PET-OMat-S+D3(BJ) (machine-learned potential) run on YInGaN3 in P21 finished: shear modulus (VRH average) = 46.43 GPa, VRH-averaged elastic modulus E = 124.8 GPa, Voigt-Reuss-Hill Poisson ratio ν_VRH = 0.344, polycrystalline longitudinal sound velocity = 5.745 km s⁻¹, transverse elastic wave velocity in the polycrystal = 2.801 km s⁻¹, θD^el = 382.0 K
DFT-HSE06 run on CrNi7 in P-6m2, copper at the nickel position (site 1 of 3), 1 in 21 (remark: doubtful) finished: net μ_spin per cell = 25.82 μB
PET-OMAD-S (machine-learned potential) run on RbC in Pnma, (010) face, 9.4 Å film finished: E_surf = 0.24 J m⁻²
DD-RSH-CAM run on ZnSiO3 in Ibam, iron at the silicon position, 1 in 8 finished: theoretical occupied-unoccupied gap = 4.331 eV, net μ_spin per cell = 4 μB, max. atomic spin moment ms = 4.059 μB
r2SCAN+D3(BJ) run on ordered Hf0.75Ti0.25S1.5Se0.5 in Cm, sheet, 1 layer finished: electron affinity = 5.48 eV
DFT-HSE06 run on AuCuIn2Te4 in I-42m, lead at the gold position, 1 in 5 finished: theoretical maximum gap around the Fermi energy = 0.408 eV, theoretical occupied-unoccupied gap = 0.000 eV
DFT (LDA) run on A15 Mo3Sn, scandium at the molybdenum position, 1 in 24 (remark: doubtful: it includes the strain energy of another functional's geometry) finished: energy of substitution = -0.99 eV
DFT-HSE06 run on Zr3Pd5 in P4/mmm (remark: doubtful: it includes the strain energy of another functional's geometry) finished: E_form = -0.91 eV/atom
DFT-r2SCAN run on ordered Rb0.8K0.2F in I4/mmm, (100) face, 3.9 Å film finished: valence band maximum below the vacuum level = 5.91 eV
r2SCAN+D3(BJ) run on RbLiTe in P4/nmm, neutral tellurium monovacancy, 48-atom cell, from the pure elements finished: ΔEf = 4.71 eV
DFT-HSE06 run on NiAs-type TiSe in P63/mmc, (11-20) face, 6.7 Å film finished: theoretical energy band gap = 0.00 eV
optB88-vdW run on CaIrInGa2Al in Pmma, (001) face, 14.2 Å film (remark: doubtful: it includes the strain energy of another functional's geometry) finished: E_surf = 1.07 J m⁻²